Simulation summary

Crystal & Space group & Method & Magnetic moment [μB per atom] \\
\hline
trigonal ZrBBi & #164 & r²SCAN+rVV10 & 0.0 \\
Ba3Lu2O5Cl2 & I4/mmm & r²SCAN & 0.0 \\
AgCs2CuH4 & C2, No. 5 & r²SCAN & 0.0 \\
CsZn2AlTe4 & Ama2 & PBE & 0.0 \\